Computed values

LiAsBr4 (space group R-3m, No. 166)
functional: PET-MAD-S 1.6+D3(BJ) (machine-learned potential)
shear modulus (Hill average): 14.13 GPa
Young's modulus (Hill average): 37.59 GPa
elastic constant C11: 48.59 GPa
elastic constant C12: 23.36 GPa
elastic constant C13: 31.42 GPa
elastic constant C33: 74.88 GPa

Bi2Se2Te, 2D sheet
functional: HSE06
computed smallest direct gap: 1.962 eV

In2AlPSb2 (space group I-4m2, No. 119), fixed In2AlAsSb2 cell
functional: PET-MAD-S 1.6 (machine-learned potential)
bulk modulus: 44 GPa

CsInOS (space group Pmm2, No. 25), under an applied pressure of 3 GPa
functional: PW91
computed band gap: 0.4 eV

trigonal Te (space group P3121, No. 152), +3.6% isotropic strain within the (0001) plane
functional: PET-OMAD-S+D3(BJ) (machine-learned potential)
remark: doubtful: it relaxed to a cell whose proportions differ from the given one's by over 8%
lowest optical phonon at the zone centre (negative if imaginary): 66.55 cm⁻¹

51R-SiC (space group R3m)
functional: r2SCANh
computed band gap: 2.9 eV
expt.: SiC (2H, P63mc): band gap 3.3 eV (indirect)

BiSbO4 (space group Cmmm)
functional: vdW-DF-cx
formation energy: -1.2 eV per atom

BiFeO3 (space group Pm-3m, No. 221)
functional: TPSS
remark: doubtful: it includes the strain energy of another functional's geometry
formation energy: -1.1 eV per atom

Pb2TiSnO6 (space group I4mm, No. 107), (001) in-plane biaxial strain of +1.6%, no out-of-plane cell relaxation
functional: r²SCAN
computed smallest direct gap: 2.973 eV

GaAlO3 (space group R3, No. 146)
functional: PBE+D3
electron effective mass: 0.33 electron masses

ScIn2YN4 (space group P3m1, No. 156)
functional: r²SCAN
computed smallest direct gap: 1.192 eV

In4PAs3 (space group R3m, No. 160), -1.2% [11-20] uniaxial strain
functional: PBEsol
volume: 27 Å³ per atom

FeMn7C2 (space group P4/mmm)
functional: r²SCAN
magnetic moment: 2.0 μB per atom

MgZnO2 (space group I-42d)
functional: PBE
lattice constant a: 4.598 Å
lattice constant c: 9.286 Å
density: 4.116 g/cm³
mean distance to the nearest neighbour: 1.991 Å
shortest distance from Zn to another atom: 2.011 Å

In2NP (space group P3m1, No. 156)
functional: PBE
elastic constant C44: 27.48 GPa
Poisson's ratio (Hill average): 0.319
Vickers hardness (empirical estimate): 4.754 GPa
longitudinal speed of sound in a polycrystal: 4.669 km/s
transverse speed of sound in a polycrystal: 2.407 km/s
elastic Debye temperature: 290.9 K

MgSc2SnO6 (space group Imm2)
functional: r²SCAN
computed smallest direct gap: 2.141 eV

tetragonal BaO2
functional: LDA (VWN)
computed smallest direct gap: 2.130 eV

TlAu3S2 (space group C2/m, No. 12), fixed KAu3S2 cell
functional: PBE
remark: doubtful: it relaxed to a cell whose proportions differ from the given one's by over 8%
computed band gap: 1.0 eV

wurtzite CuCl (space group P63mc), +1% biaxial strain in the (0001) plane
functional: revPBE
computed band gap: 0.6 eV
expt.: unstrained CuCl (F-43m): band gap 3.4 eV

Mg2SeTe (space group R3m)
functional: PBEsol
lowest optical phonon at the zone centre (negative if imaginary): 44.06 cm⁻¹

W2Mo2Se3Te5 (space group P3m1, No. 156)
functional: rev-vdW-DF2
hole mass (harmonic mean over directions): 0.733 m_e

KCuF2 (space group P4/mmm, No. 123)
functional: r2SCAN+D3(BJ)
remark: doubtful
density of states within about 0.2 eV of the Fermi level: 0.098 states/eV per atom

MoW (space group Cmmm, No. 65)
functional: PBE
remark: without LO-TO splitting
highest zone-center phonon: 241 cm⁻¹

Pb3SSe2 (space group P-3m1)
functional: LAK
remark: doubtful: it includes the strain energy of another functional's geometry
formation energy: -0.7 eV per atom